Simulation summary

DFT-r2SCAN run on MgRhIrGe (F-43m, no. 216) finished: DOS(E_F) = 0.38 per eV per atom
DFT-r2SCAN run on Ti2Pt2Cu2ZnAl (P-4m2, no. 115) finished: DOS(E_F) = 0.68 per eV per atom
DFT-r2SCAN run on Sc2TiPd3 (Cmmm, no. 65) finished: DOS(E_F) = 0.69 per eV per atom
DFT-r2SCAN run on MgZr3Al (Cmcm) finished: DOS(E_F) = 0.71 per eV per atom
DFT-r2SCAN run on ordered Ti3In0.5Ga0.5 (Pm-3, no. 200) finished: DOS(E_F) = 1.07 per eV per atom
DFT-r2SCAN run on BaY2Rh9 (R-3m, no. 166) finished: DOS(E_F) = 0.97 per eV per atom
DFT-r2SCAN run on Ac2Mg6Si3 (P-62m, no. 189) finished: DOS(E_F) = 0.12 per eV per atom
DFT-r2SCAN run on Ti8AlC4 (I4/m, no. 87) finished: DOS(E_F) = 0.59 per eV per atom
DFT-r2SCAN run on zirconium diarsenide (ZrAs2) (Pnma, no. 62) finished: DOS(E_F) = 0.12 per eV per atom
DFT-r2SCAN run on Ti4Mn3Ru (P4/mmm, no. 123) finished: DOS(E_F) = 0.67 per eV per atom
DFT-r2SCAN run on Sc2AgSi3 (Fmmm, no. 69) finished: DOS(E_F) = 0.31 per eV per atom
DFT-r2SCAN run on MgSi23 (Pm-3n, no. 223) finished: DOS(E_F) = 0.055 per eV per atom